Q: What does LAK on r2SCAN geometries give for a Ga atom (bonded to 5 O; to 4 O without the defect; 2.53 Å from the defect) at interstitial H (charge -1; as a hydroxyl; nearest metals Ga at 2.5 Å, Ga at 2.5 Å, Ga at 2.5 Å, In at 2.5 Å and Ga at 3.1 Å) in amorphous oxide of In and Ga in the atomic ratio 1:1 (remark: such values missed their lab check; a learned potential made the glass; metals trap two of the electrons, and in HSE06 such forms are almost never as stable as charge +1; includes a lasting rearrangement of the glass)?
A: The ⁷¹Ga C_Q is -10.1 MHz.